DFT results

1. rhombohedral Ta3Hf2C5 [No. 166], -0.5% uniaxial deformation along [1-100]: RPBE density of states within about 0.2 eV of the Fermi level 0.256 states/eV per atom, energy relative to the unstrained cell 0.489 meV/atom, uniaxial stress, positive in tension -2.582 GPa
2. LaAu [Cmcm]: PET-OMat-S (machine-learned potential) lowest optical phonon at the zone centre (negative if imaginary) 57.59 cm⁻¹
3. orthorhombic TaZrSi [No. 46]: DFT-PBEsol density of states within about 0.2 eV of the Fermi level 0.546 states/eV per atom
4. tetragonal AgPdRb2F6 [No. 139], -3% uniaxial deformation along [001]: PET-MAD-S 1.6 (machine-learned potential) volume 16.0 Å³ per atom
5. trigonal AlAgCo [No. 156], +1.6% isotropic strain within the (0001) plane: CHGNet 0.3.0 (machine-learned potential) volume 14.8 Å³ per atom
6. trigonal MoZrCN [No. 156], +3.38% shear deformation between [11-20] and [1-100]: DFT-PBE density of states within about 0.2 eV of the Fermi level 0.737 states/eV per atom, mean Fermi velocity 3.043 10⁵ m/s, energy relative to the unstrained cell 6.050 meV/atom, shear stress 4.890 GPa
7. 2H-InCuO2 [No. 194], -3.6% isotropic strain within the (0001) plane: MACE-MPA-0 (machine-learned potential) energy relative to the unstrained cell 20.52 meV/atom, mean in-plane stress, positive in tension -6.830 GPa
8. tetragonal LuOI [No. 129], -1% isotropic strain within the (001) plane: PBE+D3(BJ) energy relative to the unstrained cell 2.485 meV/atom, mean in-plane stress, positive in tension -1.693 GPa
9. Ge5SnN8 [Pm]: DFT-HSE06 theoretical smallest direct gap 2.715 eV
10. hexagonal Nb5TaC6 [No. 174], biaxially strained by +2% in the (0001) plane, cell otherwise fixed: DFT-r2SCAN mean distance to the nearest neighbour 2.187 Å, shortest distance from Nb to its first shell of neighbours 2.163 Å, longest distance from Nb to its first shell of neighbours 2.253 Å
11. MoCo2 [Fd-3m], on the lattice of NbCo2: LDA (VWN) net magnetic moment 0.39 μB per atom
12. InOCl, 2D form, biaxial in-plane strain ε = -1.2%: optB88-vdW ionization potential 7.82 eV
13. tetragonal CoSrCO2 [No. 123]: DFT-PBEsol density 5.592 g/cm³, mean distance to the nearest neighbour 2.038 Å, lattice constant a 4.016 Å, lattice constant c 3.508 Å, mean distance from the C site to its 2 nearest neighbours 1.754 Å
14. orthorhombic Sn3Fe2CdDy2 [No. 63]: DFT-PBE lattice constant a 4.446 Å, lattice constant b 16.73 Å, lattice constant c 9.582 Å
15. trigonal ordered In0.25Ga0.75P [No. 156]: DFT-PBE elastic constant C33 160.5 GPa, elastic constant C44 35.69 GPa, Poisson's ratio (Hill average) 0.245, Vickers hardness (empirical estimate) 6.550 GPa, longitudinal speed of sound in a polycrystal 5.537 km/s, transverse speed of sound in a polycrystal 3.220 km/s
16. tetragonal Mg3S2Se [No. 119]: DFT (LDA) elastic constant C33 67.52 GPa, elastic constant C44 30.08 GPa, Poisson's ratio (Hill average) 0.344, longitudinal speed of sound in a polycrystal 5.645 km/s, transverse speed of sound in a polycrystal 2.754 km/s, elastic Debye temperature 321.4 K